Computed values

Crystal	Symmetry	System	Functional	Remark	Result	observed
ZnNaKO₂(001)	C2/c, no. 15	slab thickness = 6.7 Å	HSE06	-	average nearest-neighbour interatomic distance 2.112 angstrom; height difference between the highest and lowest nuclei in the film 5.173 angstrom; minimum nearest-neighbour distance 1.816 angstrom	-
Rh₅Ta₄	I4/mmm, no. 139	-	r2SCAN	-	unit-cell parameter a 8.423 angstrom; lattice parameter c 3.929 angstrom; crystal density 14.75 g cm⁻³; average nearest-neighbour interatomic distance 2.670 angstrom; minimum nearest-neighbour distance 2.638 angstrom	-
Ag2S3	Fdd2	Cu substituting for Ag, 1 in 12	r2SCAN	-	average nearest-neighbor distance at the 3-coordinate dopant site 2.231 angstrom; relative change in volume per atom -6.094 %	-
Co₅SrP₂	Immm, no. 71	-	PBEsol	-	volume 12.7 A^3/atom	-
BaNCOI(001)	Pnma, no. 62	slab thickness = 11.8 Å	HSE12s	doubtful: it includes the strain energy of another functional's geometry	surface energy 0.28 J/m2	-
Au₃Sr(112̄0)	R3̄m, no. 166	slab thickness = 9.3 Å	AM05	-	surface energy 1.02 J/m2	-
La3NiAl5	P-62m	Sn substituting for Al (6-fold site), 20% Sn	r2SCAN	-	near-Fermi-level density of states (DOS, window half-width ≈ 0.4 eV) 0.563 states/eV per atom	-
Nb₂Zr₃N₅(110)	C2/m, no. 12	slab thickness = 12.0 Å	r2SCAN	-	average nearest-neighbour interatomic distance 2.137 angstrom; height difference between the highest and lowest nuclei in the film 11.12 angstrom; minimum nearest-neighbour distance 1.893 angstrom	-
La5Ge2Te	Fmmm	neutral Ge-on-Te antisite, 32-atom cell, from the pure elements	MACE-MPA-0 (machine-learned potential)	-	energy of formation 1.20 eV	-
PtFe₈	I4/mmm, no. 139	neutral Pt-on-Fe antisite (Pt_Fe) (next to 12 Fe and 2 Pt), supercell size: 27 atoms, chemical potential limit: Fe-rich	HSE06	doubtful: it includes the strain energy of another functional's geometry	energy of formation 0.81 eV	-
ZnTl₂SiTe₄	I4̄2m, no. 121	-	vdW-DF2	-	m_h* (harmonic average over directions) 0.594 m_0	-
Rh₂Zr(100)	Pnma, no. 62	slab thickness = 5.5 Å	PBEsol	-	average nearest-neighbour interatomic distance 2.623 angstrom; height difference between the highest and lowest nuclei in the film 4.094 angstrom; minimum nearest-neighbour distance 2.528 angstrom	-
Ti4MoCo3	P4/mmm	(110) surface, 4.3 Å film	HSE12	doubtful: it includes the strain energy of another functional's geometry	surface energy 2.22 J/m2	-
Cd₂MgS₂Se	Cm, no. 8	neutral native Mg interstitial (Mgᵢ), 36-atom simulation cell, with respect to the elemental phases	r2SCAN+D3(BJ)	doubtful: it includes the strain energy of another functional's geometry	energy of formation 1.08 eV	-
Cd₄SSe₂Te	I4̄2m, no. 121	-	HSE06	-	volume 29.5 A^3/atom	-
PtGeS(110)	Pca2₁, no. 29	slab thickness = 8.3 Å	rMS-RPBEl	-	work function Φ 5.13 eV	-
SnHgAg₂S₂Se₂	C2, no. 5	Au on the Ag site (Au_Ag), dopant: Au, 12.5%	LDA	-	calculated occupied-unoccupied gap 0.143 eV	-
2H-YCuO2	P63/mmc	(11-20) surface, 8.8 Å film	r2SCAN	-	calculated VBM–CBM gap 2.23 eV	bulk YCuO2 (phase not stated): optical gap = 3.5 eV
AlGa₃As₄	P3m1, no. 156	-	HSE06	-	calculated largest E_g near the Fermi energy 1.484 eV; calculated occupied-unoccupied gap 1.484 eV	Ga0.75Al0.25As (alloy, F-43m): band gap = 1.81 eV (film, 300 K, direct, reflectivity)
AlIn₂P₂As	Cm, no. 8	neutral O at an interstitial site (Oᵢ), 36-atom host supercell	r2SCAN50+SOC	-	calculated largest E_g near the Fermi energy 3.924 eV; calculated occupied-unoccupied gap 3.924 eV	-
PtHf₂Se₃Te₃	Cm, no. 8	isolated sheet, 2L	HSE06+D3	doubtful: the cells may differ in a second way, such as a distortion that only some of them made, so their differences needn't come from the stated change	electron affinity 4.24 eV	-
ZrCs₂Br₅I	I4mm, no. 107	K on the Cs site (K_Cs), on 1 of 8 sublattice sites	HSE06	doubtful: it includes the strain energy of another functional's geometry	ΔE_sub 0.44 eV	-
GaZn₂CuY₄(112̄0)	R3̄m, no. 166	slab thickness = 4.9 Å	LDA	-	near-Fermi-level density of states (DOS, window half-width ≈ 0.2 eV) 1.250 states/eV per atom	-
24R-silicon carbide	-	Pd on the Si site (Pd_Si) (site 6 of 8), dopant: Pd, 12.5%	HSE12	-	calculated occupied-unoccupied gap 0.000 eV; highest spin moment of any atom 0.024 Bohr magnetons	-
VMo	Fd-3m	-	r2SCAN	-	near-Fermi-level density of states (DOS, window half-width ≈ 0.4 eV) 0.877 states/eV per atom	-
NbTa₆	R3̄, no. 148	neutral Nb-site vacancy (V_Nb), supercell size: 35 atoms, chemical potential limit: Ta-rich	HSE06	doubtful: it includes the strain energy of another functional's geometry	energy of formation 3.11 eV	-
Zn4HgSeTe4	P1	-	B1WC	-	calculated VBM–CBM gap 1.52 eV	-
CuAuZr(100)	I4mm, no. 107	slab thickness = 3.4 Å	PBEsol	-	work function Φ 3.74 eV	-
SnAu₆Pd	P6̄m2, no. 187	neutral Pd-on-Au antisite (Pd_Au) (site 2 of 2), 24-atom simulation cell, with respect to the elemental phases	MS-PBEl	doubtful: it includes the strain energy of another functional's geometry	energy of formation -0.33 eV	-
SrH₄N₂	Fddd, no. 70	Lu on the Sr site (Lu_Sr), on 1 of 4 sublattice sites	rVV10	doubtful	M_tot per cell 0.001 Bohr magnetons; highest spin moment of any atom 0.000 Bohr magnetons	-
Ir₃Ti₂Ca	P4/mmm, no. 123	neutral native Ca interstitial (Caᵢ), 54-atom simulation cell, with respect to the elemental phases	PBEsol	-	energy of formation 5.63 eV	-
Bi₅InMg₆(010)	P1̄, no. 2	slab thickness = 13.1 Å	PBEsol	-	average nearest-neighbour interatomic distance 3.008 angstrom; height difference between the highest and lowest nuclei in the film 11.56 angstrom; minimum nearest-neighbour distance 2.966 angstrom	-